Simulation summary

| compound | system | theory | remark | result |
|---|---|---|---|---|
| a-Ga-Zn-O (cation ratio Ga:Zn = 1:2) | O atom (bonded to 1 Ga and 3 Zn; 3.99 Å from the defect) at interstitial H (charge +1; as a hydroxyl; nearest metals Zn at 2.4 Å, Ga at 2.4 Å, Zn at 2.5 Å, Zn at 2.7 Å and Ga at 2.9 Å) | r²SCAN | not checked against measurements; a learned potential made the glass; without the cell's charged background, about 0.2 eV higher per unit of positive charge; with the core hole its sign may differ | O 1s XPS binding energy shift (initial-state approximation) referenced to the mean of all O sites in the defect-free film 0.28 eV; initial-state ΔBE(O 1s) vs. the same atom without the defect 0.03 eV |
| amorphous In-Ga oxide (In:Ga = 1:5) | O atom (bonded to 3 Ga; 3.91 Å from the defect) at an O vacancy (charge +2; the missing O was bonded to 1 In and 2 Ga; nearest metals Ga at 2.2 Å, Ga at 2.4 Å, Ga at 2.8 Å, Ga at 2.8 Å and In at 2.9 Å) | r²SCAN | not checked against measurements; a learned potential made the glass; without the cell's charged background, about 0.2 eV higher per unit of positive charge; with the core hole its sign may differ | O 1s XPS binding energy shift (initial-state approximation) referenced to the mean of all O sites in the defect-free film -0.15 eV; initial-state ΔBE(O 1s) vs. the same atom without the defect -0.03 eV |
| amorphous In-Zn oxide (In:Zn = 1:3) | O atom (bonded to 1 In and 3 Zn; 3.04 Å from the defect) at an O vacancy with one H 3.0 Å away (charge -1; as H on metal; the missing O was bonded to 1 In and 3 Zn; the metals nearest to the vacant site are Zn at 1.4 Å, Zn at 1.5 Å, In at 2.1 Å, Zn at 2.5 Å and Zn at 3.2 Å) | r²SCAN | not checked against measurements; a learned potential made the glass; it may ionize in a larger cell; metals trap two of the electrons, and in HSE06 such forms are almost never as stable as charge +1; without the cell's charged background, about 0.2 eV higher per unit of positive charge; with the core hole its sign may differ | O 1s XPS binding energy shift (initial-state approximation) referenced to the mean of all O sites in the defect-free film -0.17 eV; initial-state ΔBE(O 1s) vs. the same atom without the defect -0.15 eV |
| amorphous Ga-Zn oxide (Ga:Zn = 1:5) | O atom (bonded to 4 Zn; 3.25 Å from the defect) at an O vacancy holding one H (charge -1; as H on metal; the missing O was bonded to 4 Zn; nearest metals Zn at 1.6 Å, Zn at 1.8 Å, Zn at 2.1 Å, Zn at 2.3 Å and Zn at 3.1 Å) | r²SCAN | not checked against measurements; a learned potential made the glass; it may ionize in a larger cell; metals trap two of the electrons, and in HSE06 such forms are almost never as stable as charge +1; without the cell's charged background, about 0.2 eV higher per unit of positive charge; with the core hole its sign may differ | O 1s XPS binding energy shift (initial-state approximation) referenced to the mean of all O sites in the defect-free film 0.05 eV; initial-state ΔBE(O 1s) vs. the same atom without the defect 0.04 eV |
| a-In-Zn-O (cation ratio In:Zn = 1:1) | O atom (bonded to 1 In and 3 Zn; 2.55 Å from the defect) at interstitial H (charge -1; as a hydroxyl; nearest metals In at 2.2 Å, Zn at 2.3 Å, Zn at 2.3 Å, Zn at 2.5 Å and Zn at 2.8 Å) | r²SCAN | not checked against measurements; a learned potential made the glass; it may ionize in a larger cell; metals trap two of the electrons, and in HSE06 such forms are almost never as stable as charge +1; without the cell's charged background, about 0.2 eV higher per unit of positive charge; with the core hole its sign may differ | O 1s XPS binding energy shift (initial-state approximation) referenced to the mean of all O sites in the defect-free film 0.44 eV; initial-state ΔBE(O 1s) vs. the same atom without the defect 0.10 eV |
| amorphous In-Zn oxide (In:Zn = 1:2) | O atom (neighbours Zn at 2.02 Å (which has 4 O), In at 2.14 Å (6 O), In at 2.18 Å (6 O)), defect-free, quenched sample 5 | r²SCAN | not checked against measurements; a learned potential made the glass | O 1s XPS binding energy shift (initial-state approximation) referenced to the mean of all O sites in the defect-free film 0.21 eV |
| a-In-Ga-O (cation ratio In:Ga = 1:1) | O atom (bonded to 3 Ga; 2.92 Å from the defect) at an O vacancy holding one H (charge -1; as H on metal; the missing O was bonded to 1 In and 2 Ga; nearest metals Ga at 1.7 Å, In at 2.0 Å, Ga at 3.0 Å, Ga at 3.5 Å and Ga at 3.5 Å) | r²SCAN | not checked against measurements; a learned potential made the glass; it may ionize in a larger cell; metals trap two of the electrons, and in HSE06 such forms are almost never as stable as charge +1; includes a lasting rearrangement of the glass; without the cell's charged background, about 0.2 eV higher per unit of positive charge; with the core hole its sign may differ | O 1s XPS binding energy shift (initial-state approximation) referenced to the mean of all O sites in the defect-free film 0.33 eV; initial-state ΔBE(O 1s) vs. the same atom without the defect 0.32 eV |
| amorphous In-Ga-Zn oxide (In:Ga:Zn = 2:1:2) | O atom (bonded to 2 In and 1 Zn; 3.49 Å from the defect) at an O vacancy holding one H (charge -1; as H on metal; the missing O was bonded to 2 In and 1 Ga; nearest metals Ga at 1.6 Å, In at 1.6 Å, In at 2.8 Å, Ga at 3.2 Å and Zn at 3.5 Å) | r²SCAN | not checked against measurements; a learned potential made the glass; it may ionize in a larger cell; metals trap two of the electrons, and in HSE06 such forms are almost never as stable as charge +1; without the cell's charged background, about 0.2 eV higher per unit of positive charge; with the core hole its sign may differ | O 1s XPS binding energy shift (initial-state approximation) referenced to the mean of all O sites in the defect-free film 0.07 eV; initial-state ΔBE(O 1s) vs. the same atom without the defect -0.22 eV |
| a-Ga-Zn-O (cation ratio Ga:Zn = 5:1) | O atom (bonded to 3 Ga; 3.08 Å from the defect) at an O vacancy (charge +2; the missing O was bonded to 3 Ga; nearest metals Ga at 1.6 Å, Ga at 2.2 Å, Ga at 2.6 Å, Ga at 3.3 Å and Ga at 3.4 Å) | r²SCAN | not checked against measurements; a learned potential made the glass; includes a lasting rearrangement of the glass; without the cell's charged background, about 0.2 eV higher per unit of positive charge; with the core hole its sign may differ | O 1s XPS binding energy shift (initial-state approximation) referenced to the mean of all O sites in the defect-free film 0.15 eV; initial-state ΔBE(O 1s) vs. the same atom without the defect 0.28 eV |
| In-Ga-Zn oxide (amorphous, 1:3:2 metal atomic ratio) | O atom (bonded to 1 In and 2 Ga; 2.83 Å from the defect) at an O vacancy (charge +2; the missing O was bonded to 3 Ga and 1 Zn; nearest metals Ga at 2.1 Å, Ga at 2.3 Å, Ga at 2.3 Å, Zn at 2.4 Å and Ga at 3.0 Å) | r²SCAN | not checked against measurements; a learned potential made the glass; without the cell's charged background, about 0.2 eV higher per unit of positive charge; with the core hole its sign may differ | O 1s XPS binding energy shift (initial-state approximation) referenced to the mean of all O sites in the defect-free film 0.58 eV; initial-state ΔBE(O 1s) vs. the same atom without the defect 0.33 eV |
| amorphous In-Ga oxide (In:Ga = 2:1) | O atom (bonded to 2 In and 2 Ga; 2.32 Å from the defect) at an O vacancy (charge +2; the missing O was bonded to 3 In; nearest metals In at 2.3 Å, In at 2.6 Å, Ga at 2.9 Å, In at 3.3 Å and Ga at 3.4 Å) | r²SCAN | not checked against measurements; a learned potential made the glass; without the cell's charged background, about 0.2 eV higher per unit of positive charge; with the core hole its sign may differ | O 1s XPS binding energy shift (initial-state approximation) referenced to the mean of all O sites in the defect-free film 0.56 eV; initial-state ΔBE(O 1s) vs. the same atom without the defect 0.22 eV |
| In-Ga-Zn oxide (amorphous, 2:1:1 metal atomic ratio) | O atom (bonded to 1 In, 1 Ga and 1 Zn; to 1 In, 2 Ga and 1 Zn without the defect; 2.37 Å from the defect) at an O vacancy (charge 0; the missing O was bonded to 1 In and 2 Ga; nearest metals Ga at 1.1 Å, Ga at 1.7 Å, In at 2.6 Å, In at 3.0 Å and Zn at 3.3 Å) | r²SCAN | not checked against measurements; a learned potential made the glass; with the core hole its sign may differ | O 1s XPS binding energy shift (initial-state approximation) referenced to the mean of all O sites in the defect-free film 0.06 eV; initial-state ΔBE(O 1s) vs. the same atom without the defect -0.09 eV |